Simulation summary

| compound | symmetry | theory | theoretical density [g/cm^3] | ΔE vs. competing phases [meV per atom] | cohesive energy [eV/atom] |
|---|---|---|---|---|---|
| CaAuGaO4 | #14 | DFT-r2SCAN | 7.07 | 85 | 4.58 |